DFT results

Formula, Space group, Method, Result, measured
orthorhombic cobalt rhodium copper boride (Co₂Rh₂CuB₂), Cmmm, DFT (r2SCAN), V/N 10.2 Å3/atom, -
Ir2ZnGa, Fm-3m, DFT-PBEsol, electron-phonon resistivity at 300 K along the direction of highest conductivity 3.01 μΩ·cm; ρ_max/ρ_min over crystal directions 1.00; electron-phonon resistivity at 77 K in the Ziman approximation 0.54 μΩ·cm; temperature coefficient of the phonon-limited resistivity at 300 K 0.35 % per K; τ_Drude(300 K) 35.1 fs; ħω_p (PBEsol) 6.80 eV, -
monoclinic B₂Ge₂Li₂O₁₀Ti, C2, "r2SCAN, static, by perturbation theory", powder average of the second-order non-linear coefficient d at zero frequency 3.18 pm/V; static SHG d_max (parallel polarizations) 4.69 pm/V, -
tetragonal H₂K₅PdSb, P4/mmm, r2SCAN with spin-orbit coupling, r2SCAN spin splitting at the conduction band minimum 0.000 meV; VBM spin splitting (r2SCAN) 0.000 meV; linear spin-splitting coefficient at the conduction band minimum (r2SCAN) 0.00 eV Å; coefficient of the k-linear term in the valence-band-edge spin splitting calculated with r2SCAN 0.00 eV Å; valley splitting energy at the top of the valence band with the r2SCAN meta-GGA 0.000 meV, -
rhombohedral rhenium, R3̄m, DFT (r2SCAN), ΔE_f 0.01 eV per atom, -
tetragonal lanthanum beryllium nitride (LaBe₂N₂), I4/mcm, DFT (r2SCAN), V/N 11.9 Å3/atom, -
hexagonal calcium silver arsenide (CaAgAs), P6̄2m, DFT (r2SCAN), volumetric mass density 5.78 g/cm3; E_compound − E_competing phases -43 meV atom⁻¹; DOS at the Fermi level 0.00 per eV per atom, -
monoclinic I₂S₂, C2, DFT (r2SCAN), volumetric mass density 3.16 g/cm3; cohesive energy 2.02 eV per atom, -
BaI3Br, Cm, r2SCAN+rVV10, V/N 41.5 Å3/atom, -
LaBi2O4I, P4/mmm, G₀W₀@r2SCAN (with r2SCAN's spin-orbit coupling added), smallest direct bandgap in single-shot GW (G₀W₀) with spin–orbit effects 2.38 eV; theoretical energy difference between the lowest direct and fundamental quasiparticle gaps (G₀W₀ including spin–orbit coupling) 0.34 eV, -
tetragonal MgIn intermetallic, P4/mmm, "PBEsol, fully quasi-harmonic", PBEsol orientation-averaged coefficient of linear thermal expansion α at 300 K in the full quasiharmonic approximation 31.0 ×10⁻⁶ K⁻¹, -
hexagonal zirconium(III) bromide, P6₃/mcm, r2SCAN+rVV10, volumetric mass density 4.49 g/cm3; E_compound − E_competing phases -30 meV atom⁻¹, density 4.52 g/cm³ (hexagonal)
tetragonal rhenium aluminum silicide (ReAlSi), I4mm, DFT (r2SCAN), theoretical minimum vertical gap between the valence and conduction bands 1.08 eV, -
rhombohedral Ac₂GeI₂, R3̄m, r2SCAN+D4, volumetric mass density 6.29 g/cm3; E_compound − E_competing phases -19 meV atom⁻¹, -
orthorhombic strontium metavanadate, Pnma, the Bethe-Salpeter equation (on r2SCAN's bands), singlet–triplet energy gap ΔE_ST 155.4 meV; S_1 exciton binding energy (BSE) 1.509 eV; E(first bright exciton) − E(S_1) 565 meV; energy of the first non-dark singlet exciton relative to the lowest singlet 117 meV, -
Lu2Cd3Sn3, Fmmm, DFT (LDA), theoretical band gap E_g 0.00 eV, -